Simulation summary

compound; system; functional; remark; log10 of the fractional coverage of physisorbed or chemisorbed intact molecules in equilibrium with the gas at 250 °C, not counting reactions
amorphous Si3N4 with 4.3 NH2 and 4.3 NH per 100 Å² of surface; butyl(dimethylamino)dimethylsilane adsorbed, 2.33 nm² surface unit cell, gas-phase pressure of 10 Pa; transition-state theory on rev-vdW-DF2//r²SCAN+rVV10; "not checked against measurements; one patch of a glass that a learned potential made; the slab has a lower form"; -8.8